Calculated properties

Cs2At5Cl (P21/m) by r²SCAN+rVV10 => magnetic moment 0.00 μ_B/atom